Simulation summary

Compound  Space group  System  Theory  Result
Zr₂TiNbN₄  P4mm  (110) surface, 11.1 Å slab  r2SCAN+SOC  DOS near EF (about ±0.2 eV) 0.359 states/eV per atom
Bi₂Ge₃O₉  P6₃/m  Nb-for-Ge substitution (Nb_Ge), 1-in-6 replacement  TASK  calculated widest DOS gap near the Fermi level EF 4.364 eV; calculated occupied-unoccupied gap 0.000 eV